Compound & Symmetry & System & Theory & Result \\
\hline
LaPdIn2 & - & (001)-oriented film, approximately 11 Å thick & DFT-PBEsol & a 4.641 Å; unit cell dimension b 10.62 Å; mean NN distance 2.854 Å; geometric thickness (center to center of the outermost atoms) 10.19 Å \\
Pb3SSe2 & C2/m, #12 & - & DFT-HSE06 & a 7.476 Å; unit cell dimension b 12.95 Å; lattice parameter c 4.311 Å; crystallographic density Dx 7.903 g/cm3; mean NN distance 3.025 Å; mean separation ⟨d⟩ between selenium and its 6 closest neighbors 3.071 Å \\
Hf7C2N5 & I4/mmm, #139 & Mo_Hf (site 3 of 4), 14.3% Mo substitution & DFT-r2SCAN & a 3.191 Å; lattice parameter c 31.92 Å; average distance from the dopant site to its 6 nearest neighbors 2.275 Å; volume change per atom -2.103 % \\
In2AlAs3 & C2, #5 & - & DFT-HSE06 & a 13.32 Å; unit cell dimension b 5.958 Å; lattice parameter c 8.429 Å; crystallographic density Dx 5.037 g/cm3; mean NN distance 2.526 Å; angle β between the conventional lattice vectors a and c 108.5 ° \\
Ru5Si3 & Pbam, #55 & Sb_Si (8-fold site), 1 in every 12 substituted & DFT-r2SCAN & a 5.291 Å; unit cell dimension b 9.880 Å; lattice parameter c 4.035 Å; average distance from the dopant site to its 8 nearest neighbors 2.566 Å; volume change per atom 2.530 % \\
LaPdAl11 & C2/m & Co substituting for Pd, 1 in 4 & DFT-r2SCAN & a 5.197 Å; unit cell dimension b 12.73 Å; lattice parameter c 7.194 Å; average distance from the dopant site to its 10 nearest neighbors 2.614 Å; volume change per atom -0.848 % \\
VPt3 & P63/mmc, #194 & Cu_Pt, 1 in every 18 substituted & DFT-r2SCAN & a 5.491 Å; lattice parameter c 4.478 Å; average distance from the dopant site to its 12 nearest neighbors 2.718 Å; volume change per atom -0.802 % \\
TiV5Pd2 & P-4m2, #115 & Sc_Ti, 1 in every 4 substituted & DFT-r2SCAN & a 4.822 Å; lattice parameter c 4.859 Å; average distance from the dopant site to its 14 nearest neighbors 2.846 Å; volume change per atom 0.896 % \\
Ba5CrN5 & C2/m, #12 & - & DFT-r2SCAN & a 10.59 Å; unit cell dimension b 11.73 Å; lattice parameter c 9.462 Å \\
RhSbS3 & - & 2D sheet & DFT-r2SCAN & a 3.647 Å; unit cell dimension b 6.359 Å; geometric thickness (center to center of the outermost atoms) 6.115 Å \\
Co2NiAgAl4 & Cmmm & - & DFT-r2SCAN & a 6.025 Å; unit cell dimension b 11.99 Å; lattice parameter c 2.785 Å \\
Y4HfZrO10 & P-1, #2 & N_O (site 4 of 5), 1 in every 20 substituted & DFT-r2SCAN & a 5.502 Å; unit cell dimension b 6.520 Å; lattice parameter c 7.625 Å; average distance from the dopant site to its 3 nearest neighbors 2.238 Å; volume change per atom 0.528 % \\